DFT results

Within RPBE//rev-vdW-DF2, the surface reaction SiCl3CH2CHCH2_ads → CH2CHCH2_ads + SiCl3_ads at the Co/Si-terminated (110) surface of CoSi2 (remark: only an estimate, as no saddle converged) is found to have a transition-state energy relative to the adsorbed reactant of 1.35 eV and a saddle-point energy with respect to the gaseous reactant of 1.33 eV.
the elementary step SiH2F2* → SiHF2* + H* over the silicon-terminated (021) facet of C49-phase TiSi2 (axis convention a < c < b) was studied in r²SCAN+rVV10//rev-vdW-DF2 (remark: the same calculation in rev-vdW-DF2 missed its lab check), where its transition-state energy relative to the adsorbed reactant equals 0.08 eV and its saddle-point energy with respect to the gaseous reactant equals -0.18 eV.